Calculated properties

Ag<sub>3</sub>YC (No. 221) by DFT (PBEsol) → mean atomic volume 17.0 Å3/atom
Ga3P2As (I-4m2), on the lattice of In3P2As by DFT (PBE) → Hill-averaged shear modulus G<sub>H</sub> 30.34 GPa, Hill-averaged Young's modulus 58.06 GPa, c<sub>11</sub> 59.38 GPa, c<sub>12</sub> -5.29 GPa, c<sub>13</sub> -0.71 GPa, c<sub>33</sub> 55.00 GPa